With DFT-PBEsol, we obtain for Ba2Ta2O7 in Imma (+3.6% shear strain between [001] and [010]) a lowest zone-center optical phonon frequency (negative if imaginary) of -55.96 cm-1, a mean electronic dielectric constant ε∞ of 5.003 and a direction-averaged n(0) of 2.237.